{"compound": "MoTi", "space_group": "Cmmm", "method": "WC", "DOS(EF) [states/eV per atom]": 1.195, "average band velocity magnitude at EF [10⁵ m/s]": 4.408}
{"compound": "zinc-blende GaSb", "space_group": "F-43m", "system": "+0.8% uniaxial strain along [001]", "method": "PBE", "strain-induced change in total energy [meV atom⁻¹]": 0.308, "uniaxial stress (tension positive) [GPa]": 0.424}
{"compound": "FeNi3", "space_group": "Fm-3m", "method": "MEAM (force field)", "energy per atom referenced to the R-3m structure [meV atom⁻¹]": 75.81}
{"compound": "H2Zn2SiO5", "space_group": "Imm2", "method": "r2SCAN", "CBM effective mass [m_0]": 0.42}